Computed values

2×1 reconstructed Si0.5Ge0.5(100) surface, each dimer atom bearing one H, with Cl substituted for H at a density of 0.8 per square nanometre, recoil ejection of Cl from the surface, PKA: outermost Cl with 1 Cl–Si bond to the surface, E_PKA = 4.978 eV, direction: outward normal, cell: 1.22 nm², temperature: 0 K, one trajectory
functional: r²SCAN molecular dynamics
Cl kinetic energy perpendicular to the surface at 10.2 fs: 4.08 eV
Cl kinetic energy perpendicular to the surface at 22.52 fs: 2.81 eV
Cl kinetic energy perpendicular to the surface at 35.72 fs: 1.88 eV
Cl kinetic energy perpendicular to the surface at 53.32 fs: 1.14 eV
Cl kinetic energy perpendicular to the surface at 77.52 fs: 0.76 eV